{"formula": "Bi2Ge3O9", "sg": "P63/m, hexagonal", "case": "CB electrons", "xc": "r2SCAN+SOC", "max. power factor/τ (T = 300 K) [×10¹⁰ W/(m K² s)]": 11, "max. power factor/τ (T = 600 K) [×10¹⁰ W/(m K² s)]": 22, "max. power factor/τ (T = 900 K) [×10¹⁰ W/(m K² s)]": 28}